First-principles data

With MS0, we obtain for MgVCo4Ga2 (space group P4/mmm) (remark: doubtful) a 589 nm reflectivity of 55.87 %, an index of refraction at 589 nm of 4.355, a k at 589 nm of 3.286, an index of refraction at 193 nm of 1.756 and a k at 193 nm of 2.094.
Calculations on HfNbPtS₆ (space group P3m1) with r²SCAN yield a 589 nm reflectivity of 36.31 %, an index of refraction at 589 nm of 3.724, a k at 589 nm of 1.035, an index of refraction at 193 nm of 2.214 and a k at 193 nm of 1.801.
Calculations on iridium diboride (space group Pmmn) with r²SCAN yield a 589 nm reflectivity of 53.48 %, an index of refraction at 589 nm of 2.409, a k at 589 nm of 3.016, an index of refraction at 193 nm of 2.309 and a k at 193 nm of 1.629.
Calculations on Si₂S₃ (space group P3̄1m) with LAK yield a 589 nm reflectivity of 24.89 %, an index of refraction at 589 nm of 2.973, a k at 589 nm of 0.223, an index of refraction at 193 nm of 2.685 and a k at 193 nm of 2.090.
Calculations on Hg2Sn2S3Te (space group P4mm) with TPSS yield a 589 nm reflectivity of 46.70 %, an index of refraction at 589 nm of 3.883, a k at 589 nm of 2.301, an index of refraction at 193 nm of 1.261 and a k at 193 nm of 1.603.
With TM, we obtain for SrCoZnGa₂ (space group P4/mmm) a 589 nm reflectivity of 52.44 %, an index of refraction at 589 nm of 4.147, a k at 589 nm of 2.896, an index of refraction at 193 nm of 1.049 and a k at 193 nm of 1.946.
Calculations on PbSnZn₂Te₄ (space group P3m1) with r²SCAN yield a 589 nm reflectivity of 34.15 %, an index of refraction at 589 nm of 3.676, a k at 589 nm of 0.683, an index of refraction at 193 nm of 1.144 and a k at 193 nm of 1.917.
With rev-vdW-DF2, we obtain for CSe2 (space group P-3m1) a 589 nm reflectivity of 58.36 %, an index of refraction at 589 nm of 2.703, a k at 589 nm of 3.501, an index of refraction at 193 nm of 0.432 and a k at 193 nm of 2.310.
With HSE06+BSE, we obtain for Sr₂Sc₂O₅ (space group P4/mmm) a 589 nm reflectivity of 12.20 % and an index of refraction at 589 nm of 2.074.
With mBEEF, we obtain for V5MoSi2 (space group P-4m2) a 589 nm reflectivity of 59.82 %, an index of refraction at 589 nm of 4.168, a k at 589 nm of 3.845, an index of refraction at 193 nm of 1.655 and a k at 193 nm of 2.345.
With vdW-DF2, we obtain for SnTiSe₄ (space group P4̄2c) (in the unit cell of SnGeSe₄) a 589 nm reflectivity of 36.96 %, an index of refraction at 589 nm of 3.641, a k at 589 nm of 1.251, an index of refraction at 193 nm of 1.430 and a k at 193 nm of 1.434.
Calculations on Cd2Cu2PAs (space group P-6m2) with GGA-PBEsol yield a 589 nm reflectivity of 57.43 %, an index of refraction at 589 nm of 3.337, a k at 589 nm of 3.542, an index of refraction at 193 nm of 1.022 and a k at 193 nm of 2.223.